DFT results

[r2SCAN+rVV10//rev-vdW-DF2] reaction Mo((CH3)3CN)2Cl2* → Mo(CH3C(CH2)(CH3)N)((CH3)3CN)Cl2* + H* on Mo(110) precovered with 3.4 C2H5 per nm², periodic surface cell of 1.75 square nanometres (remark: the same calculation in rev-vdW-DF2 missed its lab check on clean surfaces' barriers; it may split as it lands): E_TS − E_IS, with the adsorbed reactant as initial state = 0.53 eV
[RPBE//rev-vdW-DF2] dissociation step *Zn(C2H5)Cl → *ZnCl + *C2H5 on the (111) facet of Ir (remark: a bond is so stretched that an adsorbate may be little more than its pieces): E_TS − E_IS, with the adsorbed reactant as initial state = 0.68 eV
[RPBE//rev-vdW-DF2] the reaction Hhfac* → hfac* + H* on Rh(100), Hhfac: hexafluoroacetylacetone (enol), hfac: hexafluoroacetylacetonate: E_TS − E_IS, with the adsorbed reactant as initial state = 0.91 eV, transition-state energy relative to the gas-phase reactant = 0.50 eV
[rev-vdW-DF2] the reaction Ru(CH3)Cp(CO)2* → Ru(CH2)Cp(CO)2* + H* on Ru(0001) precovered with 7.5 CO per nm², 1.59 nm² cell (remark: this method missed its lab check on clean surfaces' barriers): E_TS − E_IS, with the adsorbed reactant as initial state = 0.36 eV, transition-state energy relative to the gas-phase reactant = -2.18 eV, ΔE_a,app (covered − clean), with gas-phase reference states = 0.34 eV